| Compound | Case | Theory | Remark | Result |
|---|---|---|---|---|
| reaction HBr* → Br* + H* on Si/Ti-terminated C54-TiSi2(131) (axes a < b < c) | - | RPBE//rev-vdW-DF2 | the saddle is mainly another motion than the bond's breaking | apparent activation energy relative to the gas-phase reactant 0.24 eV |
| Al(hfac)(CH3)2 adsorbed on Rh(111) | hfac: hexafluoroacetylacetonate | rev-vdW-DF2 | a bond is so stretched that an adsorbate may be little more than its pieces; some starts fell apart, so it may be short-lived | smallest bond length between Al of the adsorbate and Rh of the surface 2.60 Å; smallest bond length between C of the adsorbate and Rh of the surface 2.11 Å; smallest bond length between H of the adsorbate and Rh of the surface 1.82 Å; smallest bond length between O of the adsorbate and Rh of the surface 2.17 Å; Al–C bond length in the adsorbate 1.95 Å; C–H bond length in the adsorbate 1.18 Å |